| crystal | symmetry | theory | remark | enthalpy of mixing ΔH_mix from the Cm end members SnGeSb2Te5 and SnGeSb2Se5 [meV/atom] |
|---|---|---|---|---|
| SnGeSb2TeSe4 | Cm | hybrid DFT (HSE06) | doubtful: it includes the strain energy of another functional's geometry | 5.523 |
| SnGeSb2Te2Se3 | Cm | hybrid DFT (HSE06) | doubtful: it includes the strain energy of another functional's geometry | 2.723 |